Calculated properties

When Zn4BeSe3Te2 [Imm2, No. 44] (-1.5% uniaxial strain along [010]) is calculated with PET-OMat-S (machine-learned potential), the atomic volume is 24.4 Å^3/atom.